According to harmonic transition-state theory on rev-vdW-DF2, the reaction Ru(EtCp)2* → Ru(EtCp)* + (EtCp)* on Ru(0001) precovered with 7.5 CO per nm² (cell cross-section 1.59 nm^2) (remark: this method missed its lab check on clean surfaces' barriers; DFT didn't follow the whole path; may be too fast, as any rise to the separated fragments isn't counted) has a base-10 logarithm of the forward reaction rate constant in s⁻¹ at 200 °C of -0.1, a base-10 logarithm of the forward reaction rate constant in s⁻¹ at 300 °C of 2.1 and a base-10 logarithm of the forward reaction rate constant in s⁻¹ at 400 °C of 3.7.
At the harmonic transition-state theory on optB88-vdW//rev-vdW-DF2 level, the reaction Al(dmap)(CH3)2* → Al(dmap)(CH3)* + CH3* on Al-terminated θ-CuAl2(001) precovered with 3.3 dmap per nm² (1.83 nm² cell, dmap: 1-dimethylamino-2-propoxide) (remark: the same calculation in rev-vdW-DF2 missed its lab check on clean surfaces' barriers; the surface itself rearranges; the layer rearranges into a higher form than its reference, and a lower one may exist) shows a base-10 logarithm of the forward reaction rate constant in s⁻¹ at 200 °C of -13.6, a base-10 logarithm of the forward reaction rate constant in s⁻¹ at 300 °C of -9.5, a base-10 logarithm of the forward reaction rate constant in s⁻¹ at 400 °C of -6.6, a log10(k_rev/s⁻¹) at 300 °C, per site at unit coverages of 1.7 and a log10 of the reactive sticking probability at 300 °C, assuming no blocking by the layer of -19.9.
According to harmonic transition-state theory on rev-vdW-DF2, the reaction cyclo[C(CH)CHCHCHCH]* → cyclo[C(C)CHCHCHCH]* + H* on Rh(100) (remark: this method missed its lab check on barriers) has a base-10 logarithm of the forward reaction rate constant in s⁻¹ at 200 °C of 8.4, a base-10 logarithm of the forward reaction rate constant in s⁻¹ at 300 °C of 9.2, a base-10 logarithm of the forward reaction rate constant in s⁻¹ at 400 °C of 9.9 and a log10(k_rev/s⁻¹) at 300 °C, per site at unit coverages of 7.4.
According to harmonic transition-state theory on r²SCAN+rVV10//rev-vdW-DF2, MoO2I2(ads) → MoOI2(ads) + O(ads) on Mo(321) at a Si precoverage of 5.4 nm⁻² (cell cross-section 1.11 nm^2) (remark: the same calculation in rev-vdW-DF2 missed its lab check on clean surfaces' barriers; it may split as it lands; may be too fast, as any rise to the separated fragments isn't counted) has a base-10 logarithm of the forward reaction rate constant in s⁻¹ at 200 °C of 8.6, a base-10 logarithm of the forward reaction rate constant in s⁻¹ at 300 °C of 9.3 and a base-10 logarithm of the forward reaction rate constant in s⁻¹ at 400 °C of 9.8.
According to harmonic transition-state theory on rev-vdW-DF2, the reaction Al(N(CH3)2)3* + Ni(tmeda)Cl2* → Al(N(CH3)2)3Cl* + Ni(tmeda)Cl* on Al-terminated Ni2Al3(10-11) (tmeda: tetramethylethylenediamine) (remark: this method missed its lab check on barriers; only an estimate, as no saddle converged) has a common logarithm of the rate constant of the forward reaction in s⁻¹ per site, at 200 °C and unit coverages of -35.4, a common logarithm of the rate constant of the forward reaction in s⁻¹ per site, at 300 °C and unit coverages of -27.3, a common logarithm of the rate constant of the forward reaction in s⁻¹ per site, at 400 °C and unit coverages of -21.5 and a log10(k_rev/s⁻¹) at 300 °C, per site at unit coverages of -26.7.
At the harmonic transition-state theory on r²SCAN+rVV10//rev-vdW-DF2 level, the reaction Al(dmap)* → Al* + dmap* on Al-terminated NiAl(100) (dmap: 1-dimethylamino-2-propoxide) (remark: the same calculation in rev-vdW-DF2 missed its lab check on barriers; DFT didn't follow the whole path) shows a base-10 logarithm of the forward reaction rate constant in s⁻¹ at 200 °C of -0.9, a base-10 logarithm of the forward reaction rate constant in s⁻¹ at 300 °C of 1.5, a base-10 logarithm of the forward reaction rate constant in s⁻¹ at 400 °C of 3.2 and a log10(k_rev/s⁻¹) at 300 °C, per site at unit coverages of -1.0.
At the harmonic transition-state theory on r²SCAN+rVV10//rev-vdW-DF2 level, the reaction Ir(C2H4)(Cp)* → Ir(Cp)* + C2H4* on Ir(211) (remark: the same calculation in rev-vdW-DF2 missed its lab check on barriers; an adsorbate's ring lies on the surface, and has nearly left its metal) shows a base-10 logarithm of the forward reaction rate constant in s⁻¹ at 200 °C of 11.3, a base-10 logarithm of the forward reaction rate constant in s⁻¹ at 300 °C of 11.7 and a base-10 logarithm of the forward reaction rate constant in s⁻¹ at 400 °C of 12.0.
At the harmonic transition-state theory on optB88-vdW//rev-vdW-DF2 level, the reaction RhCl(CO)2* → Rh(CO)2* + Cl* on Si-terminated MnP-type RhSi(011) (axes b < a < c) precovered with 3.8 N(CH3)2 per nm² (1.58 nm² cell) (remark: the same calculation in rev-vdW-DF2 missed its lab check on clean surfaces' barriers; the saddle has no imaginary mode on a rigid slab; may be too fast, as any rise to the separated fragments isn't counted) shows a base-10 logarithm of the forward reaction rate constant in s⁻¹ at 200 °C of 10.2, a base-10 logarithm of the forward reaction rate constant in s⁻¹ at 300 °C of 10.7, a base-10 logarithm of the forward reaction rate constant in s⁻¹ at 400 °C of 11.1 and a log10 of the reactive sticking probability at 300 °C, assuming no blocking by the layer of 0.0.